formula, system, method, remark, ΔSBH for electrons (positive = increase in effective work function) [eV]
interstitial H in a stack of amorphous HfO2 between TiN(001) electrodes with 5.2 more O per nm², "2.4 Å from the electrode's outer plane at interface 1, 8.6×10¹³ per cm²", r2SCAN meta-GGA, one site in one model; only its sign was checked against measurements, -0.08